rev-vdW-DF2 predicts that cubic Mn$_{4}$HfSc [F$\bar{4}$3m, no. 216] has a density of states within about 0.2 eV of the Fermi level of 1.236 states/eV per atom, a spin polarisation near the Fermi level of 39.74 % and a largest spin moment on one atom of 0.518 μB.

DFT-PBE gives hexagonal WNbS$_{4}$ [P$\bar{6}$m2, no. 187] a density of states within about 0.2 eV of the Fermi level of 0.420 states/eV per atom.

DFT-PBE predicts that a sheet of VCl$_{3}$ (vanadium(III) chloride) (on the lattice of CrCl3) has a density of states within about 0.2 eV of the Fermi level of 1.085 states/eV per atom, a spin polarisation near the Fermi level of 100 % and a largest spin moment on one atom of 1.876 μB.

DFT-PBEsol predicts that orthorhombic NbScH$_{2}$ [Pmmm, no. 47] has a density of states within about 0.2 eV of the Fermi level of 0.468 states/eV per atom.

vdW-DF-cx predicts that trigonal VTiCl$_{6}$ [P$\bar{3}$1m, no. 162] (+1.6% uniaxial strain along [0001]) has a density of states within about 0.2 eV of the Fermi level of 0.641 states/eV per atom, a spin polarisation near the Fermi level of 67.56 % and a largest spin moment on one atom of 1.898 μB.

DFT-r2SCAN gives monoclinic Pt$_{3}$CoSi$_{4}$ [Pm, no. 6] a density of states within about 0.2 eV of the Fermi level of 0.255 states/eV per atom.

DFT-r2SCAN gives hexagonal ordered Pt$_{2}$Ge$_{1.5}$Si$_{1.5}$ [P$\bar{6}$m2, no. 187] (+2% uniaxial strain along [11-20]) a density of states within about 0.2 eV of the Fermi level of 0.313 states/eV per atom, an energy relative to the unstrained cell of 1.631 meV/atom and a uniaxial stress, positive in tension of 1.791 GPa.

DFT-PBE gives rhombohedral CrTiC$_{2}$ [R$\bar{3}$m, no. 166] (-3.6% uniaxial strain along [0001]) a density of states within about 0.2 eV of the Fermi level of 0.629 states/eV per atom, a mean Fermi velocity of 2.539 10⁵ m/s, an energy relative to the unstrained cell of 17.81 meV/atom and a uniaxial stress, positive in tension of -16.63 GPa.

DFT-PBEsol gives a sheet of NiSb2Te4 a density of states within about 0.2 eV of the Fermi level of 0.763 states/eV per atom.

DFT-PBE predicts that Zr4CN3 [Pmmm] (on the lattice of Ti4CN3) has a density of states within about 0.2 eV of the Fermi level of 0.251 states/eV per atom.

DFT-PBE predicts that orthorhombic ordered WGe$_{0.5}$Si$_{1.5}$ [Amm2, no. 38] has a density of states within about 0.2 eV of the Fermi level of 0.131 states/eV per atom.

DFT-PBE predicts that hexagonal PbTaS$_{2}$ [P6$_{3}$/mmc, no. 194] (remark: doubtful) has a density of states within about 0.2 eV of the Fermi level of 0.386 states/eV per atom.

DFT-r2SCAN predicts that orthorhombic Ga$_{2}$CdAs$_{2}$ [Cmmm, no. 65] (at 2 GPa) (remark: doubtful) has a density of states within about 0.2 eV of the Fermi level of 0.368 states/eV per atom.

WC predicts that monoclinic NiZrGe$_{2}$Si$_{2}$ [C2, no. 5] has a density of states within about 0.2 eV of the Fermi level of 0.508 states/eV per atom.

MS2 gives cubic ScAs (scandium arsenide) [Fm$\bar{3}$m, no. 225] (on the lattice of HoAs) a density of states within about 0.2 eV of the Fermi level of 0.105 states/eV per atom.

WC gives orthorhombic VWO$_{4}$ [Cmmm, no. 65] (+1.2% uniaxial strain along [100]) a density of states within about 0.2 eV of the Fermi level of 0.501 states/eV per atom, a spin polarisation near the Fermi level of 26.78 %, a largest spin moment on one atom of 1.429 μB, an energy relative to the unstrained cell of 2.530 meV/atom and a uniaxial stress, positive in tension of 6.385 GPa.

WC predicts that cubic Sn$_{2}$CoMn [Fm$\bar{3}$m, no. 225] (remark: not the ground state) has a density of states within about 0.2 eV of the Fermi level of 1.494 states/eV per atom, a mean Fermi velocity of 2.170 10⁵ m/s, a spin polarisation near the Fermi level of -54.56 % and a largest spin moment on one atom of 2.469 μB.

SCAN gives rhombohedral Ta$_{3}$ZrN$_{4}$ [R$\bar{3}$m, no. 166] (at 2 GPa) a density of states within about 0.2 eV of the Fermi level of 0.399 states/eV per atom.

DFT-PBE predicts that orthorhombic Ga$_{4}$NP$_{2}$As [Amm2, no. 38] (at 8 GPa) has a density of states within about 0.2 eV of the Fermi level of 0.083 states/eV per atom.

LDA (VWN) predicts that rock-salt titanium mononitride [Fm$\bar{3}$m, no. 225] (+2% biaxial strain in the (110) plane) has a density of states within about 0.2 eV of the Fermi level of 0.423 states/eV per atom and a mean Fermi velocity of 6.957 10⁵ m/s.

DFT-PBE gives orthorhombic Nb$_{2}$TaP$_{3}$ [Immm, no. 71] a density of states within about 0.2 eV of the Fermi level of 0.669 states/eV per atom.

DFT-PBEsol predicts that MnFeAl2Sn2 [P-4m2] (-3.6% biaxial strain in the (001) plane) has a density of states within about 0.2 eV of the Fermi level of 0.633 states/eV per atom, a spin polarisation near the Fermi level of -42.78 %, a largest spin moment on one atom of 1.991 μB, an energy relative to the unstrained cell of 33.69 meV/atom and a mean in-plane stress, positive in tension of -9.658 GPa.

DFT-r2SCAN predicts that Cu3Au-type Cu$_{3}$Pt (on the lattice of PtNi3) has a density of states within about 0.2 eV of the Fermi level of 0.393 states/eV per atom.

DFT-PBEsol predicts that rhombohedral TaHfSi$_{2}$ [R$\bar{3}$m, no. 166] (+2% uniaxial strain along [11-20]) has a density of states within about 0.2 eV of the Fermi level of 0.542 states/eV per atom, a mean Fermi velocity of 4.716 10⁵ m/s, an energy relative to the unstrained cell of 1.904 meV/atom and a uniaxial stress, positive in tension of 1.857 GPa.

DFT-PBEsol predicts that tetragonal Cd$_{2}$CuMn [P4/mmm, no. 123] (-2.4% biaxial strain in the (001) plane) has a density of states within about 0.2 eV of the Fermi level of 0.655 states/eV per atom, a spin polarisation near the Fermi level of -50.20 % and a largest spin moment on one atom of 3.773 μB.

vdW-DF-cx gives 1T-PtSe2 [P-3m1] (-2% biaxial strain in the (0001) plane) a density of states within about 0.2 eV of the Fermi level of 0.241 states/eV per atom, a mean Fermi velocity of 4.316 10⁵ m/s, an energy relative to the unstrained cell of 9.368 meV/atom and a mean in-plane stress, positive in tension of -3.721 GPa.

r²SCAN+D4 predicts that LuO2 [P4/nmm] has a density of states within about 0.2 eV of the Fermi level of 0.310 states/eV per atom.

DFT-PBEsol gives gamma-titanium monohydride [P4$_{2}$/mmc, no. 131] a density of states within about 0.2 eV of the Fermi level of 0.555 states/eV per atom.

WC gives hexagonal ordered Ta$_{0.5}$Nb$_{0.5}$Co$_{3}$ [P$\bar{6}$m2, no. 187] a density of states within about 0.2 eV of the Fermi level of 0.914 states/eV per atom.

LDA (VWN) gives rhombohedral NbRuN$_{2}$ [R$\bar{3}$m, no. 166] a density of states within about 0.2 eV of the Fermi level of 0.411 states/eV per atom and a mean Fermi velocity of 5.728 10⁵ m/s.

SCAN gives trigonal CuGeAl$_{2}$Se$_{5}$ [P3m1, no. 156] a density of states within about 0.2 eV of the Fermi level of 0.374 states/eV per atom.

DFT-PBE gives orthorhombic Cu$_{3}$Mg [Cmmm, no. 65] (on the lattice of MgAg3) a density of states within about 0.2 eV of the Fermi level of 0.342 states/eV per atom and a mean Fermi velocity of 9.295 10⁵ m/s.